Calculated properties

Compound & Space group & Case & Method & Remark & Result \\
\hline
GeSe2 (germanium diselenide) & #43 & Br_Se defect, at (0.09, 0.23, 0.09) on the 16b Wyckoff position & r2SCAN+rVV10 with HSE06 band edges & - & emission FWHM at 300 K for hole capture in charge state 0 0.47 eV \\
MgCdS2 & P-4m2 & (100) surface, ending in CdS over MgS, from the bulk band edges & DFT-r2SCAN & - & ionization potential 6.71 eV \\
At3Sc & #12 & - & r2SCAN+rVV10 & - & volume 41.3 Å³/atom \\
rock-salt LuSe & Fm-3m & (111) surface, ending in half a plane of Se over Lu & DFT-r2SCAN & - & surface energy γ 0.79 J/m² \\
anatase titanium dioxide & #141 & migration of the Ar interstitial, neutral charge state & DFT-HSE06 & - & migration barrier in all three dimensions 0.51 eV \\
(010) Ir2OY6 surface & #14 & terminated by 2 Y, with Ir beneath & DFT-r2SCAN & - & surface energy γ 1.15 J/m² \\
(01-12) Ba2C6MgN6O6 surface & #148 & terminated by O (out of CO), with Ba, C (out of CO) and N beneath & DFT-r2SCAN & - & filled surface-state level above Ev 0.59 eV; tensile surface stress τ averaged over in-plane directions 1.5 N/m \\
(110) As4In2MgSn surface & #121 & In2As2-terminated, with MgSnAs2 beneath, from the bulk band edges & r2SCAN+rVV10 & - & ionization potential 5.35 eV \\
GaN & P63mc & Na migration by the interstitial mechanism, wurtzite, charge +1 & DFT-r2SCAN & - & barrier to migration in the [0 0 1] direction 2.48 eV; upper bound for the barrier height of long-range 3-D migration 2.66 eV \\
calcite-type indium borate & #167 & F_O defect & r2SCAN with HSE06 band edges & further charges may be stable & unpaired-spin count for q = +1 0.00; unpaired-spin count for q = 0 1 \\
(111) diamond cubic tin surface & - & Sn-terminated, with Sn beneath & DFT-r2SCAN & - & tensile surface stress τ averaged over in-plane directions 0.0 N/m \\
(100) Cr3Pt surface & #223 & terminated by a half-occupied layer of Cr, with Cr2Pt beneath & DFT-r2SCAN & - & surface energy γ 2.13 J/m² \\
V0.5Mg0.5B2 & P6/mmm & random alloy & DFT-r2SCAN & - & volume 8.5 Å³/atom \\
B2Nb3 & #127 & dilute Si impurity & DFT-r2SCAN & it replaces B & enthalpy of solution at saturation 0.88 eV; solute relaxation volume 8.4 Å³ per solute atom \\
HfO2 & Pca21 & interstitial H & PBE0 & - & E(−/+) - E_VBM 4.45 eV \\
rock-salt magnesium oxide & - & Pt_i defect & r2SCAN with HSE06 band edges & further charges may be stable & zero-phonon line energy E_ZPL for capture of an electron by the defect with charge +1 3.76 eV; structural relaxation energy after a defect of charge +1 captures an electron 1.42 eV; average phonon energy for electron capture in charge state +1 65 meV; lower limit on the Huang–Rhys factor for electron capture by a center of charge +1 21.9; configuration-coordinate crossing-point barrier for electron capture by the +1 charge state 0.96 eV; emission maximum assuming radiative electron capture by a center of charge +1 2.33 eV \\
MnB4 (manganese tetraboride) & #71 & (011) surface plane, B-terminated, with Mn beneath & DFT-r2SCAN & - & electron work function 4.89 eV \\
(11-20) AlF6Fe surface & #148 & F-terminated, with F, F and FeAl beneath, from the bulk band edges & DFT-HSE06 & - & ionization potential 12.92 eV \\
goethite (FeO(OH)) & Pnma & (100) surface, ending in O over H, from the bulk band edges & DFT-HSE06 & - & electron affinity (EA) 4.20 eV \\
(110) Ag2GaInTe4 surface & #82 & Te-terminated, with AgIn beneath, from the bulk band edges & DFT-HSE06 & - & electron affinity (EA) 4.29 eV \\
(001) FeGe3Pr surface & #107 & Ge-terminated, with Pr beneath & DFT-r2SCAN & - & electron work function 4.37 eV \\
(010) CoGeLi2S4 surface & #7 & LiCoS2-terminated, with S beneath, from the bulk band edges & DFT-r2SCAN & - & ionization potential 5.86 eV \\
(001) FePTa4 surface & #124 & terminated by a half-occupied layer of FeP, with 4 Ta beneath & DFT-r2SCAN & - & surface relaxation Δz of the outer P atoms (relative to the slab center, outward positive) -0.10 Å; surface relaxation Δz of the outer Fe atoms (relative to the slab center, outward positive) 0.10 Å \\
As4Ba3Si2 & #15 & Vac_Si defect, optimal growth conditions for forming the defect & r2SCAN+rVV10 with HSE06 band edges & further charges may be stable & formation energy (charge +2, Fermi level at VBM) 0.30 eV; formation energy (charge +1, Fermi level at VBM) 1.44 eV; formation energy (charge 0, Fermi level at VBM) 2.05 eV; formation energy (charge -1, Fermi level at VBM) 3.49 eV; formation energy (charge -2, Fermi level at VBM) 4.78 eV \\